## LiHoS2 (#166)
HSE06 results
remark: 4f levels left out
theoretical min. direct gap: 3.97 eV
theoretical Eg^SOC: 2.78 eV

## NiB (Cmcm)
r²SCAN results
bulk elastic modulus: 278 GPa

## Au2Bi3 (#194)
HSE06 with spin-orbit coupling results
theoretical band-gap energy: 0.00 eV

## B6As (R-3m)
DD-r2SCANH with spin-orbit coupling results
Eg^dir − Eg (DD-r2SCANH): 0.13 eV

## Bi7Cd16AlSb8O48 (R3)
r2SCANh results
atomic volume: 13.4 Å³/atom

## quaternary Heusler TiFeCoAl
r²SCAN results
atomic volume: 11.9 Å³/atom

## Sc5Se4 (#87)
r2SCAN+rVV10 results
remark: the magnetic order is undecided
highest magnetic moment on any atom: 0.24 μ_B
magnetization: 0.00 T
unsigned degree of spin polarisation at EF: 0.00 %
energy advantage of parallel spin alignment over the best alternative arrangement: -1 meV per magnetic atom

## ordered Hf0.8Zr0.2C (#87), dilute limit of W doping
r²SCAN results
W solution energy E_sol: -0.20 eV
enthalpy of solution of W at saturation: 0.15 eV
volume change per W solute atom: -7.2 Å^3

## DyNi4P3 (#123)
r²SCAN results
mass density: 7.81 g cm⁻³
energy relative to competing phases: 22 meV per atom
DOS at the Fermi level: 0.56 per eV per atom

## In2V2O7 (#8)
HSEsol results
atomic volume: 13.0 Å³/atom

## BeIn2Te4 (#82)
HSE06 results
theoretical band-gap energy: 1.73 eV

## cobalt tantalate (#136)
r²SCAN results
shear modulus: 90 GPa
Young's modulus E: 236 GPa